Simulation summary

With ωB97X-D3(BJ), we obtain for gaseous PtH2⁻ (doublet, anion of: platinum dihydride) a platinum–hydrogen distance (centre to ligand) of 1.621 Å and a H-Pt-H bond angle of 133 deg.
With ωB97X-D3(BJ), we obtain for the gas-phase ligand exchange Pt(MeCp)(CH3)3 + Si2H6 → PtH(MeCp)(CH3)2 + CH3SiH2SiH3 a newly formed Pt–H bond distance in product 1 of 1.54 Å, a Mayer bond order between the newly bonded Pt and H atoms in the first product of 0.87, a Hirshfeld stockholder charge on the first product's platinum atom of 0.41 e, a length of the new silicon–carbon bond in the second reaction product of 1.88 Å, a BO_Mayer(Si–C) of the new bond in product 2 of 1.11 and a Hirshfeld net atomic charge on the silicon atom at the site of reaction in the second product of 0.23 e.
With ωB97X-D3(BJ), we obtain for gaseous PtH⁻ (singlet, anion of: platinum monohydride) a Pt–H distance of 1.524 Å.